First-principles data

crystal, symmetry, method, remark, result
CaMg2CdO4, Cmmm, r²SCAN, -, hole effective mass (harmonic mean over directions) 0.939 mₑ; formation energy referenced to the Cmmm phases of CaMg3O4 and CaCd3O4 95.42 meV atom⁻¹
TlRbSb2S4, C2, MS2, -, hole effective mass (harmonic mean over directions) 0.672 mₑ
SnSi9, Imm2, HSE06, -, hole effective mass (harmonic mean over directions) 0.269 mₑ
Mg2RbCsAs2, P4mm, r²SCAN, -, hole effective mass (harmonic mean over directions) 0.674 mₑ
FeCaOS, Cmc21, r²SCAN, doubtful, hole effective mass (harmonic mean over directions) 3.903 mₑ
InCsC2S6, R-3, PBEsol, -, hole effective mass (harmonic mean over directions) 1.361 mₑ; Voigt–Reuss–Hill shear modulus 10.14 GPa; E_VRH 26.63 GPa; C11 49.42 GPa; C12 10.54 GPa
AlGa3In2N6, P3m1, r²SCAN, -, hole effective mass (harmonic mean over directions) 0.567 mₑ
B4PAsSb2, R3m, mBJ, -, hole effective mass (harmonic mean over directions) 0.257 mₑ
PtSnS3Se, Cm, r2SCAN+rVV10, -, hole effective mass (harmonic mean over directions) 0.452 mₑ
Bi2STeBr2, P3m1, rVV10, -, hole effective mass (harmonic mean over directions) 1.118 mₑ; Voigt–Reuss–Hill shear modulus 12.33 GPa; E_VRH 31.87 GPa; C11 52.09 GPa; C12 21.83 GPa
AlGa2AsSe3, Cm, MS2, -, hole effective mass (harmonic mean over directions) 0.748 mₑ
Zn2HgCdSe4, P-42m, SOGGA, -, hole effective mass (harmonic mean over directions) 0.091 mₑ
Lu2TaNbSe8, P2, BEEF-vdW, -, hole effective mass (harmonic mean over directions) 0.322 mₑ
InGaAlP3, Pmm2, PBEsol, -, hole effective mass (harmonic mean over directions) 0.259 mₑ; Voigt–Reuss–Hill shear modulus 42.26 GPa; E_VRH 107.6 GPa; Poisson's ratio from the Hill-averaged bulk and shear moduli 0.273; empirically predicted hardness H_V 6.381 GPa
ZnMgSe2, Pmn21, PBEsol, doubtful, hole effective mass (harmonic mean over directions) 0.393 mₑ
AgSr2P, R-3m, rMS-RPBEl, doubtful, hole effective mass (harmonic mean over directions) 0.837 mₑ